HSE gives a single-atom Ni adsorbate on free-standing penta-PdS2 monolayer (remark: such sites, shapes and spins missed their lab check) a Bader charge of the Ni atom in charge state 0 of 0.74 e, a total magnetic moment (spin only) in charge state -1 of 1 Bohr magnetons, a shortest Ni–S interatomic distance at charge -1 of 2.09 Å and a Bader charge of the Ni atom in charge state -1 of 0.50 e. r2SCAN+rVV10 predicts that the added Ni atom (originally bonded to 4 Cl) carrying 2 OCH3 (the surface has 2 Cl fewer) on NiCl2(10-14) with a single NiCl2 unit added (surface area of 1.44 nm² per cell) has a Bader net atomic charge (NAC) of Ni of 1.10 e, a total Bader charge on the ligands of -1.09 e, an outward atomic displacement of Ni of 0.73 Å, a shortest bond distance from the Ni atom to the surface of 2.12 Å and a number of bonds still linking the Ni atom to the surface of 1. r²SCAN gives Ni on Li's site in ferroelectric LiTaO3 (R3c) a Bader charge on Ni for defect charge state q = +3 of 1.57 e, a Bader charge on Ni for defect charge state q = +2 of 1.46 e, a Bader charge on Ni for defect charge state q = +1 of 1.31 e and a Bader charge on Ni for defect charge state q = -1 of 0.49 e.